Computed values

When a single O2 molecule on a suspended graphene membrane with one hydrogen-passivated pore (six atoms of one ring removed, 6 edge sites, one H per site) (transition-state structure for through-plane transport) is calculated with r²SCAN+rVV10, the average in-plane displacement of the opening's nearest atoms away from the guest is 0.06 Å, the maximum atomic displacement in the sheet is 0.86 Å, the E_def(sheet) is 0.28 eV and the total spin magnetic moment is 1.85 μ_B.